First-principles data

| Compound | Symmetry | Method | Density [g/cm^3] | Atomisation energy per atom [eV per atom] |
|---|---|---|---|---|
| SrCuCrF7 | C2/c | r2SCAN | 3.99 | 4.57 |